First-principles data

4H-SiC(0001), with one OH on each top Si atom, C atom (in C5H9N2, which has no bond to the surface; bonded to H, C and N; one of 2 alike) of reacted 1,3-dimethylimidazol-2-ylidene (turned into C5H9N2 (with H from the slab, with no bond to the surface)), coverage 1.02 per nm²; r2SCAN on r2SCAN+rVV10 geometries (remark: an idealized termination; other products may be lower); Bader charge of C (ground state) 0.42 e; Bader charge of C (with the core hole, counting its charge) -0.77 e; adsorbate's gain of Bader electrons with the core hole (which overstates the charge transfer) 0.10
bare Rh(111) slab, C atom (bonded to 3 H and C) of intact adsorbed EtCOOH, surface coverage 1.01 nm⁻²; r2SCAN on r2SCAN+rVV10 geometries; Bader charge of C (ground state) 0.04 e
non-crystalline SiO$_{2}$ carrying 4.1 Si-CH$_{3}$ terminations per nm² of surface, surface C atom (bonded to 3 H, and to C of the adsorbate; 1.7 Å below the adsorbate-free surface's top heavy atom) beside reacted acetic acid (turned into C3H7O2 (with CH3 from the slab, on Si)), surface coverage 0.69 nm⁻²; r2SCAN on r2SCAN+rVV10 geometries (remark: one small patch, and a learned potential made the glass; other products may be lower); Bader charge of C (ground state) -0.03 e; Bader charge of C (with the core hole, counting its charge) -1.12 e
bare Ru(0001) slab, C atom (in C6H13S; bonded to 2 H and 2 C; one of 4 alike) of reacted HexSH (split into C6H13S (on Ru) and H (on Ru)), surface coverage 0.99 nm⁻²; r2SCAN on r2SCAN+rVV10 geometries (remark: other products may be lower); Bader charge of C (ground state) 0.06 e; Bader charge of C (with the core hole, counting its charge) -1.07 e; adsorbate's gain of Bader electrons with the core hole (which overstates the charge transfer) 0.41; range of the initial-state C 1s shifts over the like atoms (highest less lowest) 0.48 eV
gaseous hexafluoroacetylacetone (enol) (Hhfac), C atom (bonded to 3 F and C; C-F 1.34 Å, C-C 1.52 Å), isolated gas-phase molecule; r2SCAN on r2SCAN+rVV10 geometries; Bader charge of C (ground state) 1.90 e; Bader charge of C (with the core hole, counting its charge) 0.87 e
p(2×1)-O/Mo(110) (0.5 ML, threefold hollow), C atom (in CH3O3S; bonded to 3 H and S) of reacted MeSO3H (split into CH3O3S (on Mo) and H (on O)), surface coverage 0.89 nm⁻²; r2SCAN on r2SCAN+rVV10 geometries (remark: other products may be lower; the hole is probably overscreened in this small cell); Bader charge of C (with the core hole, counting its charge) -1.18 e; adsorbate's gain of Bader electrons with the core hole (which overstates the charge transfer) 0.34
amorphous HfO$_{2}$ with a surface OH density of 6.7 nm⁻², C atom (bonded to 3 H and Al; C-Al 1.95 Å) of intact adsorbed AlMe2Cl, surface coverage 0.84 nm⁻²; r2SCAN on r2SCAN+rVV10 geometries (remark: one small patch, and a learned potential made the glass); Bader charge of C (ground state) -0.71 e; Bader charge of C (with the core hole, counting its charge) -1.35 e; adsorbate's gain of Bader electrons with the core hole (which overstates the charge transfer) 0.07
Si(100)-(2×1), with one H on each dimer atom, C atom (in C2H6N; bonded to 3 H and N; one of 2 alike) of the adsorbed product of the step Si-H* + HfCp(NMe2)3 → Si-NMe2* + HfH(C5H5)(NMe2)2, coverage 0.85 per nm²; r2SCAN on r2SCAN+rVV10 geometries (remark: the product may have lower forms); Bader charge of C (ground state) 0.39 e; Bader charge of C (with the core hole, counting its charge) -0.75 e; adsorbate's gain of Bader electrons with the core hole (which overstates the charge transfer) 0.18
pristine ($\bar{1}$11) facet of m-ZrO$_{2}$, C atom (in CHO2; bonded to H and 2 O) of reacted HCOOH (split into CHO2 (on Zr) and H (on O)), surface coverage 0.75 nm⁻²; r2SCAN on r2SCAN+rVV10 geometries (remark: other products may be lower); Bader charge of C (ground state) 1.67 e
bare W(110) slab, C atom (bonded to H, N and C, and to 2 W of the surface) of intact adsorbed pyridine, surface coverage 0.88 nm⁻²; r2SCAN on r2SCAN+rVV10 geometries; Bader charge of C (ground state) 0.08 e; Bader charge of C (with the core hole, counting its charge) -0.87 e; adsorbate's gain of Bader electrons with the core hole (which overstates the charge transfer) 0.80
gaseous tetramethylgermane (GeMe4), C atom (bonded to 3 H and Ge; one of 4 alike), isolated gas-phase molecule; r2SCAN on r2SCAN+rVV10 geometries; Bader charge of C (ground state) -0.39 e; Bader charge of C (with the core hole, counting its charge) -1.23 e
gaseous di-sec-butylamine (HNsBu2), C atom (bonded to 3 H and C; the 3rd highest in binding energy of 3 such; one of 2 alike), isolated molecule; r2SCAN on r2SCAN+rVV10 geometries; Bader charge of C (ground state) 0.06 e; Bader charge of C (with the core hole, counting its charge) -1.08 e; range of the initial-state C 1s shifts over the like atoms (highest less lowest) 0.15 eV
Ir(111)-(2×2) with 0.25 ML of O in fcc sites, C atom (bonded to 3 H and C) of intact adsorbed EtOH, surface coverage 0.98 nm⁻²; r2SCAN on r2SCAN+rVV10 geometries; Bader charge of C (ground state) 0.01 e; Bader charge of C (with the core hole, counting its charge) -1.12 e; adsorbate's gain of Bader electrons with the core hole (which overstates the charge transfer) 0.23
bare CoSi2(111), ending in a Si-Co-Si trilayer, C atom (in CF; bonded to F, and to 2 Si and 2 Co of the surface) of reacted CF2 (split into CF (on Co and Si) and F (on Si)), coverage 0.91 per nm²; r2SCAN on r2SCAN+rVV10 geometries (remark: other products may be lower); Bader charge of C (ground state) -0.85 e; Bader charge of C (with the core hole, counting its charge) -1.03 e; adsorbate's gain of Bader electrons with the core hole (which overstates the charge transfer) 0.90
clean, distorted cubic TaN(100) surface, C atom (in C3H9Si; bonded to 3 H and Si; C-Si 1.89 Å; one of 2 alike) of reacted SiMe3Cl (split into C3H9Si (on Ta) and Cl (on Ta)), surface coverage 0.65 nm⁻²; r2SCAN on r2SCAN+rVV10 geometries (remark: the thin slab distorts; the surface is metastable, as it has a lower form; other products may be lower); Bader charge of C (ground state) -0.74 e; Bader charge of C (with the core hole, counting its charge) -1.40 e; adsorbate's gain of Bader electrons with the core hole (which overstates the charge transfer) 0.48; range of the initial-state C 1s shifts over the like atoms (highest less lowest) 0.07 eV
β-Si3N4(0001) with 6.0 NH2 and 6.0 NH per nm², C atom (in C2H7AlN; bonded to 2 H, C and Al) of the adsorbed product of the step N-AlEt2* + NH3 → N-AlEt(NH2)* + C2H6 (earlier: AlEt3 monomer binds at N-H and loses Et as C2H6), coverage 0.67 per nm²; r2SCAN on r2SCAN+rVV10 geometries (remark: the product may have lower forms); Bader charge of C (ground state) -0.54 e; Bader charge of C (with the core hole, counting its charge) -1.25 e; adsorbate's gain of Bader electrons with the core hole (which overstates the charge transfer) 0.14
an extra C atom in amorphous Ti42Si8N50, in one cell, at the most stable site, with nearby atoms Si 1.88, Ti 2.09, Ti 2.18, Ti 2.23, Ti 2.30, Ti 2.30 Å away; r2SCAN (remark: a learned potential made the glass); Bader charge of C -2.25 e; rough partial volume of C -2.1 Å³; largest displacement of a host atom (one of Si) 1.17 Å
bare TiN (100) substrate, C atom (bonded to 3 H and N; one of 4 alike) of intact adsorbed SiMe2(NMe2)2, surface coverage 0.86 nm⁻²; r2SCAN on r2SCAN+rVV10 geometries (remark: the hole is probably overscreened in this small cell); Bader charge of C (with the core hole, counting its charge) -0.86 e; adsorbate's gain of Bader electrons with the core hole (which overstates the charge transfer) 0.61
pristine (0001) facet of α-phase Al$_{2}$O$_{3}$, C atom (in C4H12NSi; bonded to 2 H, N and C; one of 2 alike) of reacted SiH3(NEt2) (split into C4H12NSi (on Al and O) and H (on Al)), surface coverage 0.73 nm⁻²; r2SCAN on r2SCAN+rVV10 geometries (remark: other products may be lower); Bader charge of C (ground state) 0.28 e; Bader charge of C (with the core hole, counting its charge) -0.77 e; adsorbate's gain of Bader electrons with the core hole (which overstates the charge transfer) 0.12
HfZrO$_{4}$ (hafnium zirconate) (#7), vacancy–C defect pair (VO–CO), polar orthorhombic phase, Hf and Zr in alternate (001) planes, charge +2, on the O site with 2 Hf at 2.04 to 2.14 Å and 1 Zr at 2.17 Å and the O site with 2 Zr at 2.03 to 2.16 Å and 1 Hf at 2.13 Å, atom: C with 1 O at 1.57 Å, 1 Zr at 2.17 Å and 2 Hf at 2.17 to 2.32 Å, part of the defect; r2SCAN; Bader charge of C (ground state) -1.01 e
clean NiSi(010) (Pnma setting, b the shortest axis), C atom (bonded to 3 H, and to Ni of the surface) of intact adsorbed InMe3, surface coverage 0.89 nm⁻²; r2SCAN on r2SCAN+rVV10 geometries (remark: the thin slab distorts; the surface is metastable, as it has a lower form; partly dissociated, with a bond stretched by over 18%; at best metastable, as a reacted form is lower); Bader charge of C (ground state) -0.35 e; Bader charge of C (with the core hole, counting its charge) -1.16 e; adsorbate's gain of Bader electrons with the core hole (which overstates the charge transfer) 0.61